Computed values

- α-cristobalite SiO2(101) with 4.9 single silanols per nm², band of the symmetric Si-Cl stretch of Cl bonded to Si (one mode per cell) at the reacting site after the step O-H* + Si(nPr)Cl3 → O-SiCl3* + C3H8, 1.6 nm² cell: rev-vdW-DF2 (remark: the product may have lower forms) mean internuclear distance r of the bonds taking part in the stretch 2.039 Å
- aminated monoclinic HfO$_2$(001) with 3.8 bridging NH$_2$ and 3.8 bridging OH per nm², band of the Hf-O stretch of O bonded to Hf and Mo (mixed with the antisymmetric Hf-N stretch of NH bonded to two Hf and Mo; the higher in wavenumber of 2 such; one mode per cell) at the reacting site after the step N-H* + MoO2Cl2 → N-MoO2Cl* + HCl, computational cell 1.1 nm² in area: r2SCAN+rVV10 (remark: the product may have lower forms) mean internuclear distance r of the bonds taking part in the stretch 2.203 Å, bond-parallel Cartesian force constant k$_∥$ between the two bonded atoms 2.0 eV/Å²